Calculations on W at the Σ5 (210)[001] symmetric tilt grain boundary in fcc Cu (substituting for Cu 1.7 Å from the boundary plane, one solute atom per 0.86 nm²) with r²SCAN (remark: this method missed its lab check) yield a solute binding energy relative to a substitutional site in bulk Cu, negative if bound of -0.26 eV.